DFT results

crystal & symmetry & system & theory & remark & substitution energy E$_{sub}$ [eV] \\
\hline
Pb$_{4}$MgSe$_{5}$ & #12 & gallium incorporated on the lead sublattice (site 1 of 2), on 1 of 12 sublattice sites & r2SCAN & - & 1.1 \\
SnPd$_{6}$Mn$_{2}$ & #2 & titanium incorporated on the manganese sublattice, on 1 of 8 sublattice sites & PET-OMat-S (machine-learned potential) & - & -1.3 \\
FeSc$_{3}$Si$_{3}$ & #12 & cobalt incorporated on the iron sublattice, on 1 of 6 sublattice sites & AM05 & doubtful: it includes the strain energy of another functional's geometry & -0.3 \\
CdHgZn2Te4 & P-4m2 & Ga substituting for Hg, 1 in 4 & HSE06 & doubtful: it includes the strain energy of another functional's geometry & 0.7 \\
Ti3Pd5 & P4/mmm & Hf substituting for Pd (next to 9 Pd and 5 Ti), 1 in 20 & PET-OMAD-S (machine-learned potential) & - & 1.2 \\
Co$_{2}$Ta & #227 & lithium incorporated on the tantalum sublattice, on 1 of 8 sublattice sites & PBEsol & - & 1.3 \\
NiRhScSi$_{3}$ & #12 & gallium incorporated on the silicon sublattice (3-fold site), on 1 of 24 sublattice sites & HSE06 & - & 0.2 \\
Si & P21/m & P substituting for Si (site 6 of 9), 1 in 36 & MACE-MPA-0 (machine-learned potential) & - & 0.0 \\
Ge$_{6}$Si$_{3}$C & #119 & boron incorporated on the carbon sublattice, on 1 of 5 sublattice sites & LDA & doubtful: it includes the strain energy of another functional's geometry & -1.6 \\
Rb2MgMnF6 & P4/mmm & Ag substituting for Mg, 1 in 4 & HSE06 & not the ground state; doubtful: it includes the strain energy of another functional's geometry & 7.3 \\
Al$_{4}$InAg$_{3}$La$_{2}$ & #115 & zinc incorporated on the silver sublattice (5-fold site), on 1 of 12 sublattice sites & N12 & doubtful: it includes the strain energy of another functional's geometry & -0.3 \\
B2 ruthenium aluminide & - & hafnium incorporated on the aluminum sublattice, on 1 of 16 sublattice sites & AM05 & doubtful: it includes the strain energy of another functional's geometry & -0.4 \\
HgCd$_{2}$MgTe$_{4}$ & #6 & silver incorporated on the magnesium sublattice, on 1 of 4 sublattice sites & HSE06 & doubtful & 2.6 \\
Nb$_{5}$Te$_{4}$ & #87 & gallium incorporated on the niobium sublattice (12-fold site), on 1 of 25 sublattice sites & HSE06 & - & 0.8 \\
Ti$_{3}$Sb & #223 & tin incorporated on the antimony sublattice, on 1 of 8 sublattice sites & r²SCAN+rVV10 & doubtful: it includes the strain energy of another functional's geometry & 0.4 \\
Ga$_{4}$PAsSb$_{2}$ & #82 & sulfur incorporated on the phosphorus sublattice, on 1 of 4 sublattice sites & HSE06 & doubtful: it includes the strain energy of another functional's geometry & 0.8 \\
delta-Ni$_{2}$Al$_{3}$ & - & lithium incorporated on the nickel sublattice, on 1 of 12 sublattice sites & AM05 & doubtful: it includes the strain energy of another functional's geometry & 1.7 \\
Cr3Si-type PtTi$_{3}$ & - & beryllium incorporated on the platinum sublattice, on 1 of 8 sublattice sites & SOGGA & - & 2.7 \\
Pt$_{3}$NbCa$_{2}$Ge$_{4}$ & #21 & silicon incorporated on the germanium sublattice (site 3 of 3), on 1 of 12 sublattice sites & r2SCAN & - & -0.2 \\
KInCl3 & R3 & Ga substituting for In (site 1 of 2), 1 in 8 & PBEsol & - & 0.2 \\
cubic copper nitride & - & chlorine incorporated on the nitrogen sublattice, on 1 of 8 sublattice sites & LDA & doubtful: it includes the strain energy of another functional's geometry & 0.5 \\
Ge$_{6}$Si$_{5}$C & #6 & phosphorus incorporated on the silicon sublattice (site 2 of 5), on 1 of 10 sublattice sites & LDA & doubtful: it includes the strain energy of another functional's geometry & 0.1 \\
rocksalt indium arsenide & - & tellurium incorporated on the arsenic sublattice, on 1 of 16 sublattice sites & r2SCAN & - & -0.4 \\
Al$_{8}$Cu$_{3}$Ag$_{2}$ & #65 & platinum incorporated on the silver sublattice, on 1 of 4 sublattice sites & r2SCAN & - & -3.1 \\